Simulation summary

| Crystal | Space group | Case | Theory | Remark | Result | experiment |
|---|---|---|---|---|---|---|
| hexagonal TiMoGe | P-62m | - | DFT (PBEsol) | - | DOS near E_F (about ±0.2 eV) 0.875 states/eV per atom; modulus of rigidity (Hill average) 66.34 GPa; Hill Young's modulus E_H 177.9 GPa; C11 281.7 GPa; C12 171.2 GPa; C13 132.9 GPa | - |
| trigonal MnFePtNi | P3m1 | - | DFT (r2SCAN) | - | DOS near E_F (about ±0.2 eV) 0.479 states/eV per atom; average band velocity magnitude at E_F 4.914 10⁵ m/s; spin polarization around the Fermi energy -31.78 %; maximum site-projected spin moment 3.343 μB | - |
| hexagonal Ta3GeS4O | P-6m2 | - | DFT (PBEsol) | - | DOS near E_F (about ±0.2 eV) 0.373 states/eV per atom | - |
| FeB-type MnB | Pnma | +1% uniaxial strain along [100] | DFT (PBE) | - | DOS near E_F (about ±0.2 eV) 0.498 states/eV per atom; spin polarization around the Fermi energy 28.49 %; maximum site-projected spin moment 1.954 μB; total energy per atom referenced to zero strain 0.737 meV/atom; axial stress under uniaxial loading (tensile positive) 3.029 GPa | - |
| cubic trichromium silicide | Fm-3m | ε_biax = +1% in the (110) plane | revPBE | doubtful | DOS near E_F (about ±0.2 eV) 0.621 states/eV per atom; average band velocity magnitude at E_F 2.674 10⁵ m/s; spin polarization around the Fermi energy -45.13 %; maximum site-projected spin moment 1.365 μB | - |
| A15 Cr3Ge | - | ε_biax = +1% in the (001) plane | DFT (PBE) | - | DOS near E_F (about ±0.2 eV) 0.799 states/eV per atom; total energy per atom referenced to zero strain 3.068 meV/atom; average of the two in-plane principal stresses (tension taken as positive) 4.623 GPa | - |
| Se | Pmma | - | DFT (LDA) | - | DOS near E_F (about ±0.2 eV) 0.499 states/eV per atom | - |
| WVS2Te2 | - | 2D slab, in the WMoS2Te2 lattice | DFT (r2SCAN) | - | DOS near E_F (about ±0.2 eV) 0.345 states/eV per atom; spin polarization around the Fermi energy -40.21 %; maximum site-projected spin moment 0.761 μB | - |
| rhombohedral Mo2Zr2C3N | R-3m | - | DFT (PBE) | - | DOS near E_F (about ±0.2 eV) 0.374 states/eV per atom | - |
| Si3C2 | R3m | - | DFT (LDA) | - | DOS near E_F (about ±0.2 eV) 0.166 states/eV per atom | - |
| hexagonal TaMoN2 | P6_3/mmc | - | optB88-vdW | - | DOS near E_F (about ±0.2 eV) 0.339 states/eV per atom | - |
| β-NiZn | Pm-3m | - | DFT (PBE) | - | DOS near E_F (about ±0.2 eV) 0.603 states/eV per atom; average band velocity magnitude at E_F 4.703 10⁵ m/s | - |
| hexagonal TiWCP | P-6m2 | - | DFT (PBEsol) | - | DOS near E_F (about ±0.2 eV) 0.414 states/eV per atom | - |
| trigonal GeSiCSn | P3m1 | under uniaxial strain of -1.6% in the [11-20] direction | DFT (PBE) | - | DOS near E_F (about ±0.2 eV) 0.074 states/eV per atom; total energy per atom referenced to zero strain 2.568 meV/atom; axial stress under uniaxial loading (tensile positive) -2.586 GPa | - |
| orthorhombic Ni3Ag3Al2 | Pmm2 | ε_biax = +1% in the (001) plane | DFT (PBEsol) | - | DOS near E_F (about ±0.2 eV) 0.580 states/eV per atom | - |
| tetragonal Ni2Cu2N | P4/mmm | - | DFT (PBEsol) | doubtful | DOS near E_F (about ±0.2 eV) 0.662 states/eV per atom; spin polarization around the Fermi energy -32.73 % | - |
| cubic Pt3Ni | Pm-3m | in the Fe3Ni lattice | DFT (r2SCAN) | - | DOS near E_F (about ±0.2 eV) 1.109 states/eV per atom; spin polarization around the Fermi energy -42.51 %; maximum site-projected spin moment 0.507 μB | - |
| orthorhombic vanadium arsenide | Pnma | in the FeAs lattice | DFT (PBE) | - | DOS near E_F (about ±0.2 eV) 0.496 states/eV per atom | - |
| palladium | - | - | DFT (PBE) | - | DOS near E_F (about ±0.2 eV) 2.255 states/eV per atom; average band velocity magnitude at E_F 2.797 10⁵ m/s; modulus of rigidity (Hill average) 44.73 GPa; Hill Young's modulus E_H 123.5 GPa; C11 206.7 GPa; C12 155.8 GPa | shear modulus = 50 GPa (fcc, 293 K), Young's modulus = 121 GPa (isotropic mean value), C11 = 227.1 GPa (cubic, single crystal), C12 = 176.1 GPa (fcc, 0 K) |
| rhombohedral SnCdTe2 | R-3m | pressure: 3 GPa | DFT (PBE) | - | DOS near E_F (about ±0.2 eV) 0.277 states/eV per atom; average band velocity magnitude at E_F 7.027 10⁵ m/s | - |
| omega-molybdenum | - | - | DFT (PBEsol) | - | DOS near E_F (about ±0.2 eV) 1.278 states/eV per atom; average band velocity magnitude at E_F 4.294 10⁵ m/s | - |
| hcp lithium metal | - | uniaxial strain ∥ [11-20]: +2%, transverse dimensions constant | DFT (PBE) | - | DOS near E_F (about ±0.2 eV) 0.496 states/eV per atom; average band velocity magnitude at E_F 7.618 10⁵ m/s; total energy per atom referenced to zero strain 0.351 meV/atom; axial stress under uniaxial loading (tensile positive) 0.353 GPa | - |
| hexagonal tantalum(IV) sulfide | P6_3/mmc | in the TaSe2 lattice | vdW-DF-C09 | - | DOS near E_F (about ±0.2 eV) 0.844 states/eV per atom | - |
| fcc ruthenium metal | - | - | LDA (VWN) | - | DOS near E_F (about ±0.2 eV) 1.099 states/eV per atom; average band velocity magnitude at E_F 6.702 10⁵ m/s | - |
| Heusler Rh2CuSn | - | ε_biax = +2.4% in the (001) plane | WC | - | DOS near E_F (about ±0.2 eV) 0.393 states/eV per atom; average band velocity magnitude at E_F 5.172 10⁵ m/s | - |
| orthorhombic SnSi2CGe2 | Imm2 | - | DFT (PBEsol) | - | DOS near E_F (about ±0.2 eV) 0.244 states/eV per atom | - |
| orthorhombic GaAlNP | Pmm2 | (001) plane strained biaxially by +2%, remaining dimensions unchanged | DFT (PBEsol) | doubtful | DOS near E_F (about ±0.2 eV) 0.033 states/eV per atom | - |
| orthorhombic AuCuSb | Pmm2 | ε_biax = -0.5% in the (001) plane | PBEsol+D3(BJ) | - | DOS near E_F (about ±0.2 eV) 0.365 states/eV per atom | - |
| trigonal WTiSe2Te2 | P3m1 | - | r²SCAN+D3(BJ) | - | DOS near E_F (about ±0.2 eV) 0.211 states/eV per atom | - |
| TiWCo4 | F-43m | - | DFT (PBEsol) | - | DOS near E_F (about ±0.2 eV) 1.584 states/eV per atom; spin polarization around the Fermi energy -10.66 %; maximum site-projected spin moment 0.316 μB | - |
| hexagonal RePt9 | P-6m2 | - | DFT (LDA) | - | DOS near E_F (about ±0.2 eV) 1.486 states/eV per atom | - |
| tetragonal Cu2ZnSnO4 | P4mm | - | PBE+D3(BJ) | - | DOS near E_F (about ±0.2 eV) 0.304 states/eV per atom | - |